Computed values

(100)-oriented Pt1 Ta1 surface (#51), slab thickness = 11.5 Å
functional: r2SCAN+rVV10
calculated VBM–CBM gap: 0.00 eV
measured: bulk Pt1 Ta1 (phase not stated): band gap = 0 eV (a metal, no gap)

Ge3 Se1 Sn2 Te4 (#8), neutral vacancy on the tellurium sublattice (site 3 of 4), relative to the pure elements, supercell of 30 atoms
functional: DFT-LDA
energy of formation: 2.16 eV